Computed values

| crystal | symmetry | case | functional | nearest-neighbour distance d<sub>NN</sub> of Sr (neighbour: As), charge 0 [Å] | Δr(Sr) from the lattice site, q = 0 [Å] |
|---|---|---|---|---|---|
| luzonite Ga<sub>0.75</sub>Al<sub>0.25</sub>As | P-43m | Sr dopant on an Al site (Sr<sub>Al</sub>), ordered alloy | DFT (r2SCAN) | 2.81 | 0.72 |